DFT results

With DFT-PBEsol, we obtain for ordered Mg0.5Hg0.5O (11-20) (P3m1) (6.7 Å film) an electron affinity (EA) of 4.7 eV.

With DFT-PBE, we obtain for NbMn (R-3m) an E_f of 0.3 eV atom⁻¹.

In the lab, Al0.5In0.5N (alloy, wurtzite, P63mc) shows an optical gap of 2.56 eV (film, sputtered on sapphire, degenerate n-type 10^20-10^21 cm-3, Burstein-Moss shifted). With DFT-PBE, we obtain for AlInN2 (R-3m) a calculated widest gap in the density of states around E_F of 1.984 eV and a calculated E_LUMO − E_HOMO of 1.984 eV.

With vdW-DF, we obtain for As substituting for S (next to 3 Ta) in TaWS4 (P-6m2) (1 in 16) an average DOS within approximately ±0.4 eV of the Fermi level of 0.366 states/eV per atom.

With PBE+D3(BJ), we obtain for a (11-20) slab of lanthanum lutetium oxide (LaLuO3) (P3m1) (7.5 Å film) an IP of 4.2 eV.

Calculations on AlIn3Ga2As6 (P1) with LAK yield a calculated E_g of 1.2 eV.

With DFT-r2SCAN, we obtain for a neutral B vacancy (site 1 of 2) in ReRuB4 (P-6m2) (24-atom cell) an avg. 1NN radial relaxation around the defect (+ outward, − inward) of -0.049 Å and a largest host-atom relaxation distance of 0.049 Å.

With PET-MAD-S 1.6 (machine-learned potential), we obtain for hexagonal cesium magnesium trichloride a mean atomic volume of 29 A^3/atom.

Calculations on ordered AlSb0.5P0.5 (11-20) (R3m) (4.1 Å film) with DFT-PBEsol yield an IP of 5.6 eV.

Calculations on Al substituting for Ge in β-Ge3N4 (P63/m) (1 in 12) with PBE+D3(BJ) (remark: doubtful: the moment doesn't fit the electron count, so bands are partly filled on this k-mesh) yield a calculated widest gap in the density of states around E_F of 1.917 eV and a calculated E_LUMO − E_HOMO of 0.000 eV.

With WC, we obtain for the neutral Ga self-interstitial (Ga(i)) in InGaAl4As6 (P2) (24-atom cell, from the pure elements) (remark: doubtful: it includes the strain energy of another functional's geometry) a ΔE_f of 2.5 eV.

With GFN1-xTB (tight binding), we obtain for Al3GaAs4 (P-43m) a v_t (polycrystal) of 2.592 km/s and an elastic Debye temperature θ_D of 306.9 K.

Calculations on delafossite CuRhO2 (R-3m) with PW91 yield a calculated minimum direct band gap of 0.960 eV.

With revPBE, we obtain for the (010) surface of MgLa2TiO6 (P21/c) (8.4 Å film) an IP of 5.6 eV.

With DFT-PBEsol, we obtain for Au2CoSn (P4mm) (remark: doubtful: the average over energy may be far from the value at the Fermi level itself, and can even change the other way) an average DOS within approximately ±0.4 eV of the Fermi level of 0.756 states/eV per atom.

With PW91, we obtain for CsRbSBr3I3 (R3m) (remark: doubtful: it includes the strain energy of another functional's geometry) a mixing enthalpy with respect to R3m Cs2SBr3I3 and R3m Rb2SBr3I3 of 0.609 meV/atom.

Calculations on MnFe2Co (110) (P4mm) (5.9 Å film) with DFT-PBEsol yield a net magnetization of 2.2 μB/atom.

With DFT-PBE, we obtain for a neutral vacancy on the P sublattice (VP) in Ca2Be4As3P (P1) (50-atom cell, from the pure elements) a ΔE_f of 3.8 eV.

Calculations on CsCl-type ScAg (110) (4.8 Å film) with MACE-MPA-0 (machine-learned potential) yield a surface formation energy of 1.0 J/m^2.

With HSE06@PBE, we obtain for monoclinic GaAlO3 (100) (11.8 Å film) an IP of 8.5 eV.

Calculations on L12 LiAl3 (311) (12.1 Å film) with PBE+D3(BJ) (remark: doubtful: it includes the strain energy of another functional's geometry) yield a surface formation energy of 1.3 J/m^2.

With DFT-PBE, we obtain for InScGaAlO6 (Cm) a mean atomic volume of 12 A^3/atom.

In experiments on HfO2 (phase not stated), the electron affinity is 2.5 eV. Calculations on a (100) slab of hafnia (HfO2) (P4_2/nmc) (3.6 Å film) with HSE06@PBE yield an electron affinity (EA) of 1.7 eV.

With HSE06@PBE, we obtain for a neutral O vacancy (site 4 of 4) in HfSn2SiO8 (Cmm2) (24-atom cell) a calculated widest gap in the density of states around E_F of 2.629 eV and a calculated E_LUMO − E_HOMO of 2.629 eV.

With optB88-vdW, we obtain for Al2In4N3P3 (Cm) an average DOS within approximately ±0.4 eV of the Fermi level of 0.109 states/eV per atom.

With DFT-r2SCAN, we obtain for C substituting for P in GaAlPSb (R3m) (1 in 7) an average DOS within approximately ±0.4 eV of the Fermi level of 0.112 states/eV per atom.

With DFT (LDA), we obtain for Mn2ZnAl (P4/mmm) (remark: doubtful: it includes the strain energy of another functional's geometry) an E_f of 0.0 eV atom⁻¹.

With r²SCAN+D4, we obtain for an ultrathin sheet of Bi2InSbS2Te4 (Pm) (2 layers) (remark: doubtful) an electron affinity (EA) of 4.4 eV.

Calculations on NbWMo2S8 (Pmm2) with PBE+D3(BJ) (remark: doubtful) yield an average DOS within approximately ±0.4 eV of the Fermi level of 0.241 states/eV per atom.

Calculations on ordered Zr0.5Ti0.5O2 (010) (Pc) (5.0 Å film) with DFT (LDA) yield an electron affinity (EA) of 4.9 eV.

With DFT-HSE06, we obtain for a sheet of WTe2 an IP of 4.9 eV.

With PBE+D3, we obtain for thortveitite-type cadmium pyroarsenate (110) (C2/m) (10.9 Å film) an IP of 7.3 eV.